Crystal	Symmetry	System	Theory	Remark	Result
fluorite CaF₂	-	missing fluorine atom paired with a missing calcium atom, energetically preferred configuration in each charge state	DD-r2SCAN	the supercell may bias an open shell's anisotropy; not checked against measurements	lowest principal value of the defect elastic dipole, q = -2, Fermi energy at the valence-band maximum (expansion positive) 10.2 eV; P_2 (principal elastic dipole components ordered P_1 ≤ P_2 ≤ P_3, positive = expansive), q = -2, E_F = E_VBM 10.8 eV; largest elastic dipole eigenvalue at charge -2, Fermi energy at the valence-band maximum (positive if the lattice expands) 10.8 eV
beta-SiC	-	substitutional gallium impurity at the silicon site, energetically preferred configuration in each charge state	r²SCAN	not checked against measurements	lowest principal elastic dipole moment at charge 0 (positive sign: defect expands the lattice) 1.0 eV; second-largest principal component of the elastic dipole tensor for charge state 0 (positive if the defect expands the lattice) 8.5 eV; maximum eigenvalue of the elastic dipole tensor P_ij for q = 0 (positive = expansive) 8.5 eV
Si	-	interstitial nitrogen paired with substitutional carbon, energetically preferred configuration in each charge state	HSE	-	lowest principal elastic dipole moment at charge 0 (positive sign: defect expands the lattice) -24.2 eV; second-largest principal component of the elastic dipole tensor for charge state 0 (positive if the defect expands the lattice) -12.2 eV; maximum eigenvalue of the elastic dipole tensor P_ij for q = 0 (positive = expansive) -1.6 eV
monoclinic Ga₂O₃	-	interstitial fluorine, in the energetically most favorable arrangement on its migration route	GGA-PBEsol	not checked against measurements	lowest principal value of the defect elastic dipole, q = -1, Fermi energy at the valence-band maximum (expansion positive) 8.1 eV; P_2 (principal elastic dipole components ordered P_1 ≤ P_2 ≤ P_3, positive = expansive), q = -1, E_F = E_VBM 10.4 eV; largest elastic dipole eigenvalue at charge -1, Fermi energy at the valence-band maximum (positive if the lattice expands) 13.8 eV
GaN	-	substitutional mercury impurity at the gallium site, energetically preferred configuration in each charge state	HSE	not checked against measurements	lowest principal elastic dipole moment at charge 0 (positive sign: defect expands the lattice) 8.8 eV; second-largest principal component of the elastic dipole tensor for charge state 0 (positive if the defect expands the lattice) 13.4 eV; maximum eigenvalue of the elastic dipole tensor P_ij for q = 0 (positive = expansive) 14.6 eV
α-quartz SiO2	P3221	Zn on Si's site, in its lowest form at each charge	HSEsol	the supercell may bias an open shell's anisotropy; not checked against measurements	lowest principal value of the defect elastic dipole, q = -1, Fermi energy at the valence-band maximum (expansion positive) 0.3 eV; P_2 (principal elastic dipole components ordered P_1 ≤ P_2 ≤ P_3, positive = expansive), q = -1, E_F = E_VBM 0.4 eV; largest elastic dipole eigenvalue at charge -1, Fermi energy at the valence-band maximum (positive if the lattice expands) 5.7 eV
cubic Y₂O₃	-	interstitial hydrogen paired with a substitutional aluminum impurity at the yttrium site, energetically preferred configuration in each charge state	DD-r2SCAN	not checked against measurements	lowest principal value of the defect elastic dipole, q = +1, Fermi energy at the valence-band maximum (expansion positive) -11.7 eV; P_2 (principal elastic dipole components ordered P_1 ≤ P_2 ≤ P_3, positive = expansive), q = +1, E_F = E_VBM -9.8 eV; largest elastic dipole eigenvalue at charge +1, Fermi energy at the valence-band maximum (positive if the lattice expands) -1.8 eV
cubic BN	-	missing boron atom, energetically preferred configuration in each charge state	HSE	not checked against measurements	lowest principal value of the defect elastic dipole, q = -2, Fermi energy at the valence-band maximum (expansion positive) 0.2 eV; P_2 (principal elastic dipole components ordered P_1 ≤ P_2 ≤ P_3, positive = expansive), q = -2, E_F = E_VBM 9.5 eV; largest elastic dipole eigenvalue at charge -2, Fermi energy at the valence-band maximum (positive if the lattice expands) 9.5 eV
tetragonal GeO₂	-	interstitial boron, in the energetically most favorable arrangement on its migration route	GGA-PBEsol	not checked against measurements	lowest principal value of the defect elastic dipole, q = +3, Fermi energy at the valence-band maximum (expansion positive) 12.8 eV; P_2 (principal elastic dipole components ordered P_1 ≤ P_2 ≤ P_3, positive = expansive), q = +3, E_F = E_VBM 12.8 eV; largest elastic dipole eigenvalue at charge +3, Fermi energy at the valence-band maximum (positive if the lattice expands) 14.6 eV
A-type La₂O₃	-	substitutional strontium impurity at the lanthanum site, energetically preferred configuration in each charge state	HSE	not checked against measurements	lowest principal value of the defect elastic dipole, q = -1, Fermi energy at the valence-band maximum (expansion positive) 1.0 eV; P_2 (principal elastic dipole components ordered P_1 ≤ P_2 ≤ P_3, positive = expansive), q = -1, E_F = E_VBM 3.0 eV; largest elastic dipole eigenvalue at charge -1, Fermi energy at the valence-band maximum (positive if the lattice expands) 3.0 eV
monoclinic ZnGaInO₄	P2/m, #10	substitutional lithium impurity at the zinc site paired with a substitutional hafnium impurity at the indium site, cations ordered, energetically most favourable configuration at each charge	HSE	the pair may not be bound; the supercell may bias an open shell's anisotropy; not checked against measurements	lowest principal value of the defect elastic dipole, q = +2, Fermi energy at the valence-band maximum (expansion positive) -3.3 eV; P_2 (principal elastic dipole components ordered P_1 ≤ P_2 ≤ P_3, positive = expansive), q = +2, E_F = E_VBM 2.2 eV; largest elastic dipole eigenvalue at charge +2, Fermi energy at the valence-band maximum (positive if the lattice expands) 8.4 eV
alpha-Al₂O₃	R3̄c, #167	interstitial oxygen, energetically preferred configuration in each charge state	HSE	not checked against measurements	lowest principal elastic dipole moment at charge 0 (positive sign: defect expands the lattice) 9.5 eV; second-largest principal component of the elastic dipole tensor for charge state 0 (positive if the defect expands the lattice) 10.6 eV; maximum eigenvalue of the elastic dipole tensor P_ij for q = 0 (positive = expansive) 17.1 eV